| Formula | Space group | System | Functional | Remark | Result |
|---|---|---|---|---|---|
| amorphous In-Ga-Zn oxide (In:Ga:Zn = 1:3:6) | - | O atom (bonded to 1 Ga and 3 Zn; 3.73 Å from the defect) at an O vacancy (charge +2; the missing O was bonded to 1 Ga and 3 Zn; nearest metals Zn at 2.2 Å, Ga at 2.3 Å, Zn at 2.5 Å, Zn at 2.6 Å and Ga at 3.1 Å) | LAK on r2SCAN geometries | such values missed their lab check; a learned potential made the glass; includes a lasting rearrangement of the glass | C_Q(¹⁷O) 2.25 MHz |
| Cl dopant at the O site of amorphous Ga-Zn-O with cation ratio Ga:Zn = 1:1 | - | site: O, original bonds: O–Ga 1.85 Å, O–Ga 1.89 Å, O–Zn 1.97 Å | HSE | a learned potential made the glass; not checked against measurements; one site in one model | Fermi level, counted upwards from the conduction band minimum, at which the ion takes two electrons and parts into a neutral O vacancy and a distant ion (charge +1) -0.07 eV |
| interstitial O atom near the interface of a SiO2 layer on Si(110) | - | 3.2 Å into the amorphous SiO2 from interface 1, bonded to 2 Si at charge 0, bonded to 1 H + 1 Si at charge -2, Fermi level at the VBM of Si, against O2 molecules | HSE | one site in one model; not checked against measurements | formation energy, charge state 0 -2.15 eV |
| Cu (copper) | Fm-3m, cubic | ordered alloy formed by replacing 1 out of every 16 Cu atoms with Li, neutral Im-3m Cu15Li cell, [110] uniaxial tensile loading, all other stresses relaxed to zero | r²SCAN | - | interatomic distance of the most elongated Cu-Li neighbor pair at 8.1% strain in tension 2.751 angstrom; interatomic distance of the most elongated Cu-Li neighbor pair at 8.8% strain in tension 2.767 angstrom; interatomic distance of the most elongated Cu-Li neighbor pair at 10% strain in tension 2.797 angstrom |